Simulation summary

Task: estimate the LDA result for an In_Mg center (site 1 of 3) in Mg₅YAg₆ (space group No. 10) (20% In doping).
Answer: density of states within about 0.4 eV of the Fermi level 0.291 states/eV per atom

Task: estimate the rVV10 result for Br substituting for Se in W3Se2Te4 (space group P-6m2) (1 in 8).
Answer: substitution energy 1.05 eV

Q: What does r²SCAN give for the (100) surface of BaIn₂Ir₄Sn₄ (space group No. 121) (d_slab = 10.6 Å)?
A: The surface energy is 1.66 J/m².

Q: What does r2SCAN+rVV10 give for RuCu₃Al₆ (space group No. 156)?
A: The density of states within about 0.4 eV of the Fermi level is 0.207 states/eV per atom.

Task: estimate the EAM (force field) result for Ta₅Pt (space group No. 65).
Answer: volume 17.9 Å³ per atom

Task: estimate the MN12-L result for a Ta_W[0] center in Ta₂WCN₂ (space group No. 156) (24-atom supercell).
Answer: density of states within about 0.4 eV of the Fermi level 0.194 states/eV per atom

Q: What does r²SCAN give for the (112̄0) surface of AgAuPdSn (space group No. 156) (d_slab = 9.2 Å)?
A: The density of states within about 0.2 eV of the Fermi level is 0.339 states/eV per atom.

Task: estimate the r²SCAN result for a V_B[0] center in Na₃BS₃ (space group No. 15) (28-atom supercell).
Answer: calculated gap between filled and empty levels 0.000 eV

Q: What does PBEsol give for a Mn_Cr center (site 2 of 2) in Cr₄GeSe₈ (space group No. 166) (on 1 of 8 sublattice sites)?
A: The density of states within about 0.4 eV of the Fermi level is 0.464 states/eV per atom, the spin polarisation near the Fermi level is 73.33 %, the net spin moment of the cell is 21.2 μB and the largest spin moment on one atom is 3.015 μB.

Task: estimate the PBEsol result for La₂Ni₂GeSi (space group No. 187).
Answer: lowest optical phonon at the zone centre (negative if imaginary) 75.99 cm⁻¹

Task: estimate the HSE06 result for the (001) surface of Sc2GeTe4 (space group P-1) (12.8 Å film).
Answer: calculated smallest direct gap 1.220 eV

Q: What does r²SCAN give for a Ca_Ba center in Ruddlesden-Popper Ba₂ZrO₄ (space group No. 139) (on 1 of 10 sublattice sites)?
A: The lattice constant a is 4.182 Å, the lattice constant c is 13.37 Å, the mean distance from the doped site to its 9 nearest neighbours is 2.828 Å and the change in volume per atom is -1.398 %.

Q: What does PBEsol give for a Hf_Y center in Y₂Pd₆P₃ (space group No. 157) (on 1 of 6 sublattice sites)?
A: The density of states within about 0.4 eV of the Fermi level is 0.434 states/eV per atom.

Q: What does BEEF-vdW give for a V_La[0] center in LaZnAl₂Si (space group No. 107) (25-atom supercell)?
A: The density of states within about 0.4 eV of the Fermi level is 0.431 states/eV per atom.

Task: estimate the r²SCAN result for a Zr_Nb center (next to 4 Nb and 8 Pt) in Nb₄RhPt₃ (space group No. 123) (on 1 of 16 sublattice sites) (remark: doubtful).
Answer: substitution energy -0.41 eV

Task: estimate the MS-B86bl result for the (010) surface of Pu (space group Fddd) (4.1 Å film) (remark: doubtful: it includes the strain energy of another functional's geometry).
Answer: surface energy 2.31 J/m²

Q: What does r²SCAN give for Al7As2Sb5 (space group R3m)?
A: The lattice constant a is 4.268 Å and the lattice constant c is 73.28 Å.

Task: estimate the AM05 result for a Zn_Si center (10-fold site) in W₃Si₄ (space group No. 139) (12.5% Zn doping).
Answer: density of states within about 0.4 eV of the Fermi level 0.295 states/eV per atom

Task: estimate the PBEsol result for Zr₂ZnIn (space group No. 69).
Answer: density of states within about 0.4 eV of the Fermi level 0.748 states/eV per atom

Q: What does HSE06 give for a V_N[0] center (site 2 of 6) in W₅MoN₆ (space group No. 156) (48-atom supercell)?
A: The density of states within about 0.4 eV of the Fermi level is 0.548 states/eV per atom.

Q: What does HSE06 give for RbAlS₂ (space group No. 40)?
A: The calculated smallest direct gap is 4.257 eV.

Task: estimate the r²SCAN result for a V_Ag[0] center (site 1 of 3) in Ba₂Ag₄Ga₃Al (space group No. 21) (vs. pure elements, 30 atoms/cell).
Answer: defect formation energy 0.78 eV

Task: estimate the DD-PBE0 result for a neutral Cd-on-Sn antisite in CdZn3Sn2O8 (space group R-3m) (28-atom cell) (remark: doubtful).
Answer: calculated widest gap near the Fermi level 1.089 eV

Q: What does r2SCAN+SOC give for Hf₂Ti₄In₂C (space group No. 139) (remark: doubtful: it includes the strain energy of another functional's geometry)?
A: The energy of formation is -0.40 eV per atom.